Simulation summary

crystal	theory	remark	common logarithm of the rate per second of passage over the barrier through the sheet, from where it lands, at 25 °C	common logarithm of the rate per second of passage over the barrier through the sheet, from where it lands, at 400 °C
one Se atom on free-standing graphene with a divacancy whose 4 rim atoms each carry one H	transition-state theory on rev-vdW-DF2 on r²SCAN+rVV10 geometries	not checked against measurements; the atom probably desorbs more easily than it passes; rough, by a factor of ten or more; no tunnelling	-21.1	-2.7